Within r2SCAN, cobalt tin germanide (Co4SnGe) in #26 is found to have a DOS near E_F (about ±0.4 eV) of 0.822 states/eV per atom, an electron spin polarization in an energy window around E_F of -49.29 % and a largest local magnetic moment (spin contribution) of 1.252 μ_B.
the Ni-Ag-Pd-Sn compound Ni4AgPdSn8 in #12 (ε_biax = -3% in the (001) plane) was studied in r²SCAN+rVV10, where its DOS near E_F (about ±0.4 eV) equals 0.315 states/eV per atom and its avg. in-plane stress (+ = tension) equals -5.537 GPa.
Within HSE06, BaLuP2O8 in P-3m1 (+2% biaxial strain in the (0001) plane, other dimensions held) is found to have a DOS near E_F (about ±0.4 eV) of 0.701 states/eV per atom, an energy difference ΔE with respect to the unstrained lattice of 6.866 meV/atom and an avg. in-plane stress (+ = tension) of 3.261 GPa.
Within PBEsol, IrTl2AsO8 in Cmmm is found to have a DOS near E_F (about ±0.4 eV) of 0.275 states/eV per atom, an electron spin polarization in an energy window around E_F of 25.99 % and a largest local magnetic moment (spin contribution) of 0.669 μ_B.
Within mBEEF, the Rh-Au-Mg compound Rh4AuMg3 in #141 (at p = 7.5 GPa) is found to have a DOS near E_F (about ±0.4 eV) of 0.748 states/eV per atom.
Within r²SCAN+rVV10, VW3Se5Te3 in #156 is found to have a DOS near E_F (about ±0.4 eV) of 0.434 states/eV per atom, an electron spin polarization in an energy window around E_F of 24.91 % and a largest local magnetic moment (spin contribution) of 1.450 μ_B.
Within r2SCAN, molybdenum tungsten iridium germanide (MoWIr6Ge8) in #146 (at p = 16 GPa) is found to have a DOS near E_F (about ±0.4 eV) of 0.479 states/eV per atom.
Within LAK, NbMoSeTe3 in #187 (under uniaxial strain of -2.25% in the [1-100] direction) is found to have a DOS near E_F (about ±0.4 eV) of 0.550 states/eV per atom.